Calculated properties

Task: estimate the r2SCAN meta-GGA result for KHf3O2 (Immm, #71).
Answer: ΔH_f -1.3 eV/atom

Task: estimate the PET-OMAD-S (machine-learned potential) result for CaWAs3 (C2/m, #12).
Answer: ΔH_f -0.1 eV/atom

Task: estimate the r2SCAN meta-GGA result for Na2Ba2UO2S4 (P-1, #2).
Answer: lowest optical phonon frequency at Γ (imaginary shown as negative) 64.54 cm^-1, mean electronic dielectric constant ε_∞ 4.710 and long-wavelength index of refraction (isotropic average) 2.170

Task: estimate the PET-OMat-S (machine-learned potential) result for Co4AgIr (P4/mmm).
Answer: V/N 13 Å³/atom

Q: What does PET-OMat-S (machine-learned potential) give for CoPtSi (P4/nmm, #129)?
A: The V/N is 13 Å³/atom.

Q: What does PBEsol+D3 give for parawollastonite-type CdSiO3 (-2% uniaxial strain along [010]) (remark: doubtful)?
A: The hole conductivity effective mass (directional harmonic mean) is 4.544 m₀.

Task: estimate the r²SCAN+D3(BJ) result for ZnGeH6 (R-3, #148).
Answer: electronic DOS in a window of about ±0.2 eV centered on the Fermi energy 0.108 states/eV per atom

Task: estimate the r2SCAN meta-GGA result for La4RhCu3 (Pmm2, #25) (remark: without LO-TO splitting).
Answer: highest optical phonon frequency at Γ 134 cm^-1

Q: What does r2SCAN meta-GGA give for TaMoCN (P3m1, #156) (P3m1 order with 19% unlike pairs)?
A: The ΔH_f is -0.6 eV/atom.

Q: What does WC give for USb2 (P4/nmm, #129) (+1.5% uniaxial strain along [100], other dimensions held)?
A: The magnetic moment is 0.0 Bohr magnetons per atom.

Task: estimate the SCAN result for In4P2BiSb (Pmm2, #25).
Answer: V/N 31 Å³/atom

Task: estimate the rev-vdW-DF2 result for LaClAt2 (R3m) (+2% biaxial strain in the (0001) plane).
Answer: V/N 40 Å³/atom

Task: estimate the Stillinger-Weber (force field) result for Zn8SSe2Te5 (Pmm2, #25).
Answer: compression modulus 74 GPa

Q: What does r2SCAN meta-GGA give for Ta3Pt2Ni (P2_1/m, #11) (on the lattice of Zr3Pt2Ni)?
A: The electronic DOS in a window of about ±0.4 eV centered on the Fermi energy is 0.746 states/eV per atom.

Task: estimate the r2SCAN meta-GGA result for RhPdIn2 (P4/mmm, #123) (started as P4/mmm (form 1)).
Answer: compression modulus 151 GPa

Q: What does rev-vdW-DF2 give for Ti2CSb (P6_3/mmc, #194)?
A: The V/N is 15 Å³/atom.